Task: estimate the TPSS result for a neutral Nb-on-Zr antisite in ZrNbGe2Sb2 (P4mm) (24-atom cell, from the pure elements) (remark: doubtful: it includes the strain energy of another functional's geometry).
Answer: energy of formation 0.91 eV

Q: What does r2SCAN meta-GGA give for a neutral magnesium monovacancy (10-fold site) in Mg6AuBi2 (#189) (27-atom cell, from the pure elements)?
A: The energy of formation is 1.38 eV.

Task: estimate the PET-OMat-S (machine-learned potential) result for the neutral hydrogen interstitial in Mo7RuN8 (#156) (32-atom cell, from the pure elements).
Answer: energy of formation 1.88 eV

Q: What does HSE06 hybrid DFT give for a neutral palladium-on-aluminum antisite defect (4-fold site) in LaPd2Al2 (#129) (30-atom cell, from the pure elements) (remark: doubtful: it includes the strain energy of another functional's geometry)?
A: The energy of formation is 0.47 eV.

Task: estimate the DFT (PBEsol) result for a neutral selenium monovacancy (next to 2 Cr and 1 V) in V2Cr2GaSe8 (#44) (26-atom cell, from the pure elements).
Answer: energy of formation 2.84 eV

Q: What does DFT (PBEsol) give for a neutral zinc monovacancy in ZrRhZnIn (#216) (32-atom cell, from the pure elements)?
A: The energy of formation is 0.44 eV.

Task: estimate the MACE-MPA-0+D3(BJ) (machine-learned potential) result for a neutral oxygen monovacancy (4-fold site) in A-type promethia (30-atom cell, O-rich).
Answer: energy of formation 5.99 eV

Q: What does DFT (PBEsol) give for a neutral barium monovacancy in Ba2Ag2AsSb (#187) (24-atom cell, from the pure elements) (remark: doubtful)?
A: The energy of formation is 3.91 eV.

Task: estimate the BEEF-vdW result for a neutral In-on-Sb antisite (site 3 of 5) in In2Al4PSb5 (P1) (24-atom cell, from the pure elements) (remark: doubtful: it includes the strain energy of another functional's geometry).
Answer: energy of formation 1.94 eV

Task: estimate the DFT (PBEsol) result for a neutral germanium monovacancy in CaRh2Ge2 (#139) (25-atom cell, from the pure elements).
Answer: energy of formation 3.21 eV

Task: estimate the mBEEF result for a neutral cadmium-on-zinc antisite defect (next to 4 Se) in Cd4Zn2Se5Te (#156) (36-atom cell, from the pure elements) (remark: doubtful: it includes the strain energy of another functional's geometry).
Answer: energy of formation -0.08 eV

Q: What does HSE06 hybrid DFT give for the neutral hydrogen interstitial in TiTa2VSi8 (#5) (36-atom cell, from the pure elements) (remark: doubtful: it includes the strain energy of another functional's geometry)?
A: The energy of formation is 1.50 eV.

Q: What does r2SCAN+rVV10 give for a neutral I-on-Br antisite (5-fold site) in Rb2MoBr5I (I4mm) (36-atom cell, from the pure elements)?
A: The energy of formation is 0.49 eV.

Q: What does DFT (PBEsol) give for a neutral tantalum monovacancy (4-fold site) in Ta5GaSi2 (#140) (32-atom cell, from the pure elements)?
A: The energy of formation is 3.61 eV.

Task: estimate the PET-OMAD-S (machine-learned potential) result for a neutral copper-on-magnesium antisite defect in Mg2Pd3Cu3 (#47) (32-atom cell, from the pure elements).
Answer: energy of formation 1.10 eV

Q: What does PET-MAD-S 1.6 (machine-learned potential) give for a neutral silver-on-scandium antisite defect in Sc2AgGa (#123) (32-atom cell, from the pure elements)?
A: The energy of formation is 0.43 eV.

Task: estimate the DFT (PBEsol) result for the neutral krypton interstitial in CaTlSbCl6 (#149) (27-atom cell, from the pure elements).
Answer: energy of formation 0.78 eV

Q: What does vdW-DF-C09 give for the neutral hydrogen interstitial in MgFeCr3AlO8 (#160) (28-atom cell, from the pure elements) (remark: not the ground state; doubtful: it includes the strain energy of another functional's geometry)?
A: The energy of formation is 1.37 eV.

Q: What does optB88-vdW give for a neutral silver-on-lanthanum antisite defect in MgLaAgSi2 (#119) (25-atom cell, from the pure elements) (remark: doubtful: it includes the strain energy of another functional's geometry)?
A: The energy of formation is 3.50 eV.

Task: estimate the HSE06 hybrid DFT result for neutral interstitial sodium in Cs2NaFeBr6 (#139) (30-atom cell, from the pure elements) (remark: not the ground state; doubtful: it includes the strain energy of another functional's geometry).
Answer: energy of formation -1.67 eV

Q: What does r2SCAN meta-GGA give for a neutral Ta vacancy (next to 5 Si, 4 Ta and 6 Ti) in Ti5Ta5Si6 (Amm2) (32-atom cell, from the pure elements)?
A: The energy of formation is 3.02 eV.

Q: What does GAM give for a neutral gold-on-gallium antisite defect (5-fold site) in Sr2ScAu4Ga3 (#115) (30-atom cell, from the pure elements) (remark: doubtful: it includes the strain energy of another functional's geometry)?
A: The energy of formation is 0.62 eV.

Q: What does rVV10 give for a neutral platinum monovacancy (next to 3 Se and 3 Te) in Pt3TeS2Se3 (#156) (36-atom cell, from the pure elements)?
A: The energy of formation is 2.18 eV.

Q: What does DFT-LDA give for a neutral sodium-on-mercury antisite defect in NaHgF3 (#161) (40-atom cell, from the pure elements) (remark: doubtful: it includes the strain energy of another functional's geometry)?
A: The energy of formation is -1.76 eV.

Q: What does r2SCAN meta-GGA give for a neutral oxygen monovacancy (4-fold site) in BaMg2As2O8 (#148) (52-atom cell, from the pure elements)?
A: The energy of formation is 2.41 eV.

Task: estimate the r2SCAN meta-GGA result for a neutral potassium monovacancy in K2TeBr4I2 (#87) (36-atom cell, from the pure elements).
Answer: energy of formation 4.55 eV

Q: What does HSE06 hybrid DFT give for a neutral arsenic monovacancy in HfZrSbAs (#187) (32-atom cell, from the pure elements) (remark: doubtful: it includes the strain energy of another functional's geometry)?
A: The energy of formation is 4.77 eV.

Task: estimate the MACE-MPA-0 (machine-learned potential) result for a neutral aluminum monovacancy (next to 10 Al) in LaPdAl11 (#2) (26-atom cell, from the pure elements).
Answer: energy of formation 0.29 eV

Q: What does r2SCAN meta-GGA give for neutral interstitial oxygen in Ta2O5 (ditantalum pentoxide) (#65) (28-atom cell, Ta-rich) (remark: doubtful: it includes the strain energy of another functional's geometry)?
A: The energy of formation is 5.00 eV.

Q: What does DFT (PBEsol) give for a neutral Ba vacancy in Ba2LuBiO6 (Fm-3m) (30-atom cell, from the pure elements)?
A: The energy of formation is 9.00 eV.

Task: estimate the PET-OMat-S (machine-learned potential) result for the neutral hydrogen interstitial in RuCoCu2Al6 (#156) (30-atom cell, from the pure elements).
Answer: energy of formation 0.06 eV

Task: estimate the PET-OMat-S (machine-learned potential) result for a neutral As-on-In antisite (site 2 of 2) in In2Al2PAs3 (P3m1) (32-atom cell, from the pure elements).
Answer: energy of formation 1.26 eV